DFT results

We ran HSE06 ΔSCF on r²SCAN+rVV10 geometries on an N atom (bonded to 2 C and Zr, and to Mg of the surface; one of 3 alike) of intact adsorbed ZrCp(NMe2)3 on bare MgO (100) substrate (adsorption density 0.71 nm⁻²) (remark: not checked against measurements; a bond of the surface opens) and found that its core-level N 1s binding-energy shift (relative to N bonded to 2 C and Zr in gaseous ZrCp(NMe2)3) is -0.60 eV.

When a substitutional lithium impurity at the gallium site in cubic GaP (lowest-energy configuration for each charge state) is calculated with hybrid DFT (HSE06) (remark: not checked against measurements), the relaxation volume (charge -1, Fermi level at the valence band top) is 1.2 Å³, the relaxation volume (charge -1, Fermi level at the conduction band bottom) is 4.4 Å³, the slope of the formation energy with tensile biaxial strain in the (001) plane (charge -1, Fermi level at the valence band top) is -8 meV/%, the slope of the formation energy with tensile strain under uniaxial stress along [110] (charge -1, Fermi level at the valence band top, minimum over orientations) is -23 meV/% and the slope of the formation energy with tensile strain under uniaxial stress along [110] (charge -1, Fermi level at the valence band top, maximum over orientations) is 16 meV/%.

When substitutional Cl at the O site in a-InGaZnO with In:Ga:Zn = 1:2:1 (O site originally coordinated by three Zn at 1.93, 1.94 and 2.01 Å and one Ga at 2.02 Å) is calculated with DD-PBE0 (remark: a learned potential made the glass; not checked against measurements; one site in one model), the reaction energy of filling the O vacancy (negative if favourable) (from ½Cl2, charge 0 when empty and +1 when filled, Fermi level at the conduction band minimum) is -2.31 eV and the reaction energy of filling the O vacancy (negative if favourable) (from ½Cl2, charge +2 when empty and +1 when filled, Fermi level at the conduction band minimum) is -2.90 eV.

We ran r²SCAN+rVV10 on Si-doped monoclinic ZrO2 (P21/c) with 6.25% of cation sites substituted (on a (111) polar-phase template at +1% epitaxial strain, in its own energetically favored orientation, one Zr30Si2O64 quasirandom configuration) (remark: the monoclinic phase is strongly distorted) and found that its mean Born effective charge of Si is 3.89 e, its mean Born effective charge of Zr is 5.36 e and its mean Born effective charge of O is -2.63 e.

We ran DFT (PBEsol) on the band of the Al-O stretch of OH bonded to two Al (mixed with the motion of the slab's own bonds; one mode per cell) at the reacting site after the step O-H* + SiCl4 → O-SiCl3* + HCl on OH-terminated α-Al2O3(0001) with 15.3 bridging OH nm⁻² (1.4 nm² surface cell) (remark: the product may have lower forms) and found that its mean length of the stretching bonds is 1.814 Å.

When polar orthorhombic (Pca21) HfO2 with Ta on 6.25% of the cation sites and N on 3.12% of the anion sites (stress-free, one quasi-random Hf30Ta2O62N2 cell, single domain, axis 1 the long one and 3 along the polarization as counted from fluorite) is calculated with r²SCAN+rVV10 (remark: not checked against measurements), the elastic constant C44 is 98 GPa, the elastic constant C55 is 99 GPa and the elastic constant C66 is 140 GPa.

When the reaction N-H* + GaMe3 → N-GaMe2* + CH4 (first ligand exchange) on (10-10)-oriented AlN functionalized with a single NH2 at every surface Al site and a single H at every surface N site (cell area 0.93 nm²) is calculated with HSE06-D3(BJ)//r²SCAN+rVV10, the lowest unoccupied level of the slab (after the step, with any gaseous product gone, relative to vacuum) is -1.12 eV.

When C on O's site in alpha-quartz GeO2 (P3121) is calculated with hybrid DFT (HSE06) (remark: this charge state isn't settled), the distance from the C atom to its nearest neighbour, O (charge +4) is 1.11 Å, the displacement of the C atom from the lattice site (charge +4) is 1.09 Å, the distance from the C atom to its nearest neighbour, O (charge +2) is 1.19 Å, the displacement of the C atom from the lattice site (charge +2) is 0.40 Å, the distance from the C atom to its nearest neighbour, O (charge 0) is 1.20 Å and the displacement of the C atom from the lattice site (charge 0) is 0.36 Å.

We ran DFT (PBEsol) on the bcc Mo(110)/N-terminated NaCl-type TaN(111) (7 atomic layers)/bcc Mo(110) stack (written from the bottom layer up, lattice-matched with 6:5:6 surface cells, strains up to 0.9%, close-packed rows misoriented by 19° at the lower interface and 19° at the upper) (remark: the same calculation in r2SCAN missed its lab check; an idealized interface) and found that its work of adhesion (between the TaN and the upper Mo) is 3.15 J/m².

When HCOOH adsorbed on a-SiO2 with a surface OH coverage of 4.1 per nm² (surface cell area 1.45 nm²) is calculated with rev-vdW-DF2//r²SCAN+rVV10 (remark: not checked against measurements; one patch of a glass that a learned potential made; the slab has a lower form), the molecular adsorption energy (negative if bound) is -0.85 eV.

When an O atom (bonded to 1 Ga and 2 Zn; 3.95 Å from the defect) at an O vacancy (charge 0; the missing O was bonded to 2 In and 2 Zn; nearest metals In at 1.8 Å, In at 2.2 Å, Zn at 2.5 Å and Zn at 2.6 Å) in InGaZnO4 in a low-density amorphous state at 5.24 g/cm³ is calculated with HSE06 on r²SCAN geometries (remark: such values missed their lab check; a learned potential made the glass), the quadrupole coupling C_Q of ¹⁷O is 4.64 MHz.

When the reaction HfCl4 → HfCl3* + Cl* at a full inhibitor layer of benzotriazole (bound by benzotriazole → C6H5N3*; 1.9 per nm²) on clean (0001) facet of Ru (1.57 nm² slab cell, gas phase at 10 Pa) is calculated with transition-state theory on optB88-vdW//r²SCAN+rVV10 (remark: not checked against measurements; the product can fall back, so it assumes a further step that takes 1 s; with estimated vibrations), the log10 of the net rate per site in s⁻¹, ignoring competing reactions (150 °C) is -1.4, the log10 of the net rate per site in s⁻¹, ignoring competing reactions (250 °C) is -1.1 and the log10 of the net rate per site in s⁻¹, ignoring competing reactions (350 °C) is -0.8.

When the reaction aniline → NHPh* + H* (by N-H scission, opening one of the surface's Si-N bonds) on β-Si3N4(0001) terminated with 6.0 Cl/nm² and 6.0 NH/nm² (surface cell area 1.50 nm²) is calculated with rev-vdW-DF2//r²SCAN+rVV10 (remark: not checked against measurements), the reaction energy (from the separated reactants to the adsorbed products) is 0.99 eV.

When a two-atom system of uncharged Li and Be in free space (lowest-lying state found, measured from the free-atom dissociation limit) is calculated with scalar-relativistic LDA (remark: not checked against measurements), the interaction energy (0.6 Å apart) is 32.88 eV, the interaction energy (0.7 Å apart) is 21.08 eV, the interaction energy (0.8 Å apart) is 14.54 eV, the interaction energy (0.9 Å apart) is 10.72 eV, the interaction energy (1 Å apart) is 8.316 eV and the interaction energy (1.1 Å apart) is 6.665 eV.

We ran scalar-relativistic LDA on a two-atom system of uncharged Sc and Pd in free space (lowest-lying state found, measured from the free-atom dissociation limit) (remark: not checked against measurements) and found that its interaction energy (2 Å apart) is -4.210 eV.

When HBr(ads) on bare cubic-phase TaN(100), distorted (coverage 0.65 per nm², reacted: split into Br (on Ta) and H (on Ta), 1 Br-H bond opened) is calculated with r²SCAN+rVV10 (remark: the thin slab distorts; the surface is metastable, as it has a lower form), the net Bader charge on the adsorbate's original atoms is -1.10 e and the work function change on adsorption is 0.67 eV.